Calculated properties

Fe2RhAu, (100) film, about 8 Å thick ({110} on the underlying tetragonal axes)
functional: PBEsol+DMFT
maximum PM-phase persistent d-shell moment: 2.811 μB
maximum equal-time d-shell moment: 2.944 μB

Nb3ReSe8 in Cm
functional: PBEsol+DMFT
maximum PM-phase persistent d-shell moment: 0.269 μB
maximum equal-time d-shell moment: 1.712 μB
mass enhancement m*/m: 1.151

L12 TiPt3 in Pm-3m, Au substituting for Ti, 25% Au
functional: PBEsol+DMFT
maximum PM-phase persistent d-shell moment: 0.000 μB
maximum equal-time d-shell moment: 1.551 μB

Pd3S in Cmcm, point defect Sb_Pd (10-fold site), with 8.33% antimony
functional: PBEsol+DMFT
maximum PM-phase persistent d-shell moment: 0.039 μB
maximum equal-time d-shell moment: 0.741 μB

Zr3PtNi2Zn3 in P-62m, (10-10)-oriented surface, 12.0 Å slab
functional: PBEsol+DMFT
maximum PM-phase persistent d-shell moment: 0.051 μB
maximum equal-time d-shell moment: 1.030 μB
mass enhancement m*/m: 1.046

MoCrPt14 in P4/mmm
functional: PBEsol+DMFT
remark: doubtful: differences from other cells or methods may come from unequal k-meshes, smearings or other settings
maximum PM-phase persistent d-shell moment: 3.616 μB
maximum equal-time d-shell moment: 3.824 μB

Mn3Fe3Ni in R3m, point defect Cu_Fe (next to 6 Fe, 5 Mn and 3 Ni), 1/12 substitution
functional: PBEsol+DMFT
maximum PM-phase persistent d-shell moment: 1.840 μB
maximum equal-time d-shell moment: 2.664 μB

HfMnO4 in P2/c
functional: PBEsol+DMFT
remark: not the ground state
maximum PM-phase persistent d-shell moment: 2.934 μB
maximum equal-time d-shell moment: 3.131 μB

CoSn2 in I4/mcm, point defect Bi_Co, 1/8 substitution
functional: PBEsol+DMFT
maximum PM-phase persistent d-shell moment: 0.290 μB
maximum equal-time d-shell moment: 1.438 μB

CrIr7 in Fm-3m, point defect Co_Cr, 1/4 substitution
functional: PBEsol+DMFT
maximum PM-phase persistent d-shell moment: 1.066 μB
maximum equal-time d-shell moment: 2.336 μB

Fe2NiB2 in P4/mbm, point defect Pt_Ni, 1/8 substitution
functional: PBEsol+DMFT
maximum PM-phase persistent d-shell moment: 0.862 μB
maximum equal-time d-shell moment: 1.909 μB

wolframite-type InVO4, point defect Rh_In, 1/4 substitution
functional: PBEsol+DMFT
maximum PM-phase persistent d-shell moment: 0.024 μB
maximum equal-time d-shell moment: 1.109 μB

TaWMo2 in Immm
functional: PBEsol+DMFT
maximum PM-phase persistent d-shell moment: 0.000 μB
maximum equal-time d-shell moment: 1.736 μB
mass enhancement m*/m: 1.052

CrAu3 in I4/mmm
functional: PBEsol+DMFT
maximum PM-phase persistent d-shell moment: 4.425 μB
maximum equal-time d-shell moment: 4.494 μB

Tl2VCl5F in I4mm
functional: PBEsol+DMFT
maximum PM-phase persistent d-shell moment: 1.051 μB
maximum equal-time d-shell moment: 1.625 μB

MgTi2C in R3m, (11-20)-oriented surface, 6.1 Å slab
functional: PBEsol+DMFT
maximum PM-phase persistent d-shell moment: 0.254 μB
maximum equal-time d-shell moment: 1.616 μB
mass enhancement m*/m: 1.183